1. BaNb$_{4}$O$_{6}$ in #123: DFT (r2SCAN) superconducting transition temperature for μ* = 0.10 0.00 K, superconducting transition temperature for μ* = 0.16 0.00 K
2. Sn$_{5}$Te$_{6}$ in #166: PBEsol with spin–orbit coupling superconducting transition temperature for μ* = 0.10 0.84 K, superconducting transition temperature for μ* = 0.16 0.23 K
3. LaAg2Zn3 in P6/mmm: DFT (r2SCAN) superconducting transition temperature for μ* = 0.10 2.3 K, superconducting transition temperature for μ* = 0.16 0.96 K
4. Cu3Au-type ZrIr$_{3}$: PBEsol with spin–orbit coupling superconducting transition temperature for μ* = 0.10 0.48 K, superconducting transition temperature for μ* = 0.16 0.00 K
5. Zr4C3O in Cmmm: DFT (r2SCAN) superconducting transition temperature for μ* = 0.10 1.5 K, superconducting transition temperature for μ* = 0.16 0.20 K
6. Au$_{4}$Al$_{3}$ in #139: PBEsol with spin–orbit coupling superconducting transition temperature for μ* = 0.10 0.00 K, superconducting transition temperature for μ* = 0.16 0.00 K
7. D019 MoIr$_{3}$: PBEsol with spin–orbit coupling superconducting transition temperature for μ* = 0.10 0.53 K, superconducting transition temperature for μ* = 0.16 0.00 K
8. LaY$_{2}$Cu$_{2}$Al$_{7}$ in #166: DFT (r2SCAN) superconducting transition temperature for μ* = 0.10 0.00 K, superconducting transition temperature for μ* = 0.16 0.00 K
9. SrZr4Se8 in R-3m: DFT (r2SCAN) superconducting transition temperature for μ* = 0.10 1.2 K, superconducting transition temperature for μ* = 0.16 0.32 K
10. AlB2-type BaGa$_{2}$: DFT (r2SCAN) superconducting transition temperature for μ* = 0.10 1.3 K, superconducting transition temperature for μ* = 0.16 0.41 K
11. Ca$_{5}$Pd$_{6}$Ge$_{6}$ in #229: DFT (r2SCAN) superconducting transition temperature for μ* = 0.10 0.00 K, superconducting transition temperature for μ* = 0.16 0.00 K
12. Nb$_{4}$NiP in #124: DFT (r2SCAN) superconducting transition temperature for μ* = 0.10 3.2 K, superconducting transition temperature for μ* = 0.16 1.1 K
13. Pt$_{7}$Sb in #225: PBEsol with spin–orbit coupling superconducting transition temperature for μ* = 0.10 0.84 K, superconducting transition temperature for μ* = 0.16 0.20 K
14. Li$_{2}$In in #63: DFT (r2SCAN) superconducting transition temperature for μ* = 0.10 0.47 K, superconducting transition temperature for μ* = 0.16 0.00 K
15. Sr$_{2}$PdAuAs$_{2}$ in #187: PBEsol with spin–orbit coupling superconducting transition temperature for μ* = 0.10 0.00 K, superconducting transition temperature for μ* = 0.16 0.00 K
16. Sc$_{4}$P$_{3}$Se in #65: DFT (r2SCAN) superconducting transition temperature for μ* = 0.10 0.00 K, superconducting transition temperature for μ* = 0.16 0.00 K
17. Zr2Zn3Ga3 in Pmmm: DFT (r2SCAN) superconducting transition temperature for μ* = 0.10 0.00 K, superconducting transition temperature for μ* = 0.16 0.00 K
18. CsCl-type rhodium aluminide: DFT (r2SCAN) superconducting transition temperature for μ* = 0.10 0.00 K, superconducting transition temperature for μ* = 0.16 0.00 K
19. Pd$_{5}$Cu$_{4}$ in #139: DFT (r2SCAN) superconducting transition temperature for μ* = 0.10 0.00 K, superconducting transition temperature for μ* = 0.16 0.00 K
20. Ir2NbAl in P4/mmm: DFT (r2SCAN) superconducting transition temperature for μ* = 0.10 2.5 K, superconducting transition temperature for μ* = 0.16 0.91 K
21. Nb$_{10}$Si$_{6}$C in #162: DFT (r2SCAN) superconducting transition temperature for μ* = 0.10 2.4 K, superconducting transition temperature for μ* = 0.16 0.63 K
22. La$_{6}$As$_{2}$P$_{3}$Se in #12: DFT (r2SCAN) superconducting transition temperature for μ* = 0.10 0.00 K, superconducting transition temperature for μ* = 0.16 0.00 K
23. Nb$_{2}$Ge in #140: DFT (r2SCAN) superconducting transition temperature for μ* = 0.10 7.0 K, superconducting transition temperature for μ* = 0.16 3.8 K
24. MgNi2Sn in Fm-3m: DFT (r2SCAN) superconducting transition temperature for μ* = 0.10 0.15 K, superconducting transition temperature for μ* = 0.16 0.00 K